compound & case & method & remark & bond length O-Si [Å] & bond length O-Mg (to the adsorbate) [Å] \\
\hline
amorphous SiO$_2$ with 4.1 OH groups/nm² & surface O atom (bonded to Si, and to Mg of the adsorbate; 2.0 Å below the adsorbate-free surface's top heavy atom) beside the adsorbed product of the step O-H* + O-Mg(C5H5)* → (O)2Mg* + CpH (earlier: MgCp2 binds at O-H and loses Cp as CpH), coverage 0.69 per nm² & r²SCAN+rVV10 & one small patch, and a learned potential made the glass; the surface is metastable, as it has a lower form; the product may have lower forms & 1.59 & 1.85 \\